When the reaction cymene* → cyclo[C(CH(CH2)(CH3))CHCHC(CH3)CHCH]* + H* on Ru(10-15) (cymene: p-cymene) is calculated with rev-vdW-DF2, the C-H distance in the transition state (breaking bond) is 1.52 Å, the magnitude of the transition state's imaginary frequency (rigid slab) is 874 cm-1, the net Bader charge on the adsorbate in the transition state is -0.32 e and the zero-point correction to the forward barrier is -0.16 eV.
We ran rev-vdW-DF2 on the elementary step cyclo[C(CHCH)CCHCHCH]* → cyclo[C(CHC)CCHCHCH]* + H* on the Rh(211) surface and found that its C-H distance in the transition state (breaking bond) is 1.60 Å, its magnitude of the transition state's imaginary frequency (rigid slab) is 797 cm-1, its net Bader charge on the adsorbate in the transition state is -0.69 e and its zero-point correction to the forward barrier is -0.13 eV.
We ran rev-vdW-DF2 on the elementary step CH2C(C)C* + * → CHC(C)C* + H* on Ni(111) and found that its C-H distance in the transition state (breaking bond) is 1.80 Å, its magnitude of the transition state's imaginary frequency (rigid slab) is 822 cm-1, its net Bader charge on the adsorbate in the transition state is -1.08 e and its zero-point correction to the forward barrier is -0.17 eV.
We ran rev-vdW-DF2 on the elementary step CH3NCH* + * → CH3NC* + H* on Mo(111) and found that its C-H distance in the transition state (breaking bond) is 1.44 Å, its magnitude of the transition state's imaginary frequency (rigid slab) is 820 cm-1, its net Bader charge on the adsorbate in the transition state is -1.36 e and its zero-point correction to the forward barrier is -0.12 eV.